First-principles data

monoclinic MoFeLaSrO<sub>6</sub> (P2<sub>1</sub>); r²SCAN; shear modulus G 67 GPa; Young's modulus (Y) 177 GPa
BaZr16C12O8 (R-3m); r²SCAN; shear modulus G 71 GPa; Young's modulus (Y) 178 GPa
tetragonal Ta<sub>7</sub>Hf<sub>2</sub>KC<sub>9</sub> (P4/mmm); r²SCAN; shear modulus G 101 GPa; Young's modulus (Y) 258 GPa
monoclinic Sn<sub>6</sub>AlBiO<sub>16</sub> (Cm); r²SCAN; shear modulus G 95 GPa; Young's modulus (Y) 246 GPa
tetragonal OsSrLi<sub>2</sub>Si (P4/nmm); r²SCAN; shear modulus G 17 GPa; Young's modulus (Y) 43 GPa
tetragonal MgSi<sub>5</sub>P<sub>2</sub> (P-4m2); r²SCAN; shear modulus G 49 GPa; Young's modulus (Y) 124 GPa
hexagonal PtTi<sub>3</sub>C<sub>2</sub> (P6<sub>3</sub>/mmc); r²SCAN; shear modulus G 98 GPa; Young's modulus (Y) 256 GPa
monoclinic AlGa<sub>3</sub>In<sub>2</sub>As<sub>6</sub> (Pc); r²SCAN+rVV10; shear modulus G 40 GPa; Young's modulus (Y) 100 GPa
monoclinic HfNiF<sub>7</sub> (P2<sub>1</sub>); r²SCAN+rVV10; shear modulus G 54 GPa; Young's modulus (Y) 128 GPa
orthorhombic AlMnBO<sub>4</sub> (Pnma); r²SCAN+U; shear modulus G 90 GPa; Young's modulus (Y) 232 GPa
hexagonal Ba<sub>2</sub>KPCl<sub>2</sub> (P6<sub>3</sub>/mmc); r²SCAN; shear modulus G 13 GPa; Young's modulus (Y) 34 GPa
Al1 Ge8 Pr12 Si3 (#38); r²SCAN; shear modulus G 47 GPa; Young's modulus (Y) 116 GPa